{"compound": "K2MgS4Sn", "space_group": "I-4", "method": "r2SCAN+rVV10", "mean atomic volume [Å³/atom]": 27.3}